First-principles data

Calculations on F at the Σ3 (112)[1-10] symmetric tilt grain boundary (coherent twin) in bcc W (substituting for W, 2.71 solute atoms per nm²) with r²SCAN + Landauer transport (remark: this method missed its lab check on pure metals' clean boundaries; may not be converged) yield a change in specific resistance relative to the clean grain boundary of 0.479 fΩ m², an ASR (area-specific resistance) of 1.47 fΩ m², a mean electron reflection probability of 55.2 % and a Landauer conductance per unit cross-sectional area of 0.3749 ×10¹⁵ S/m².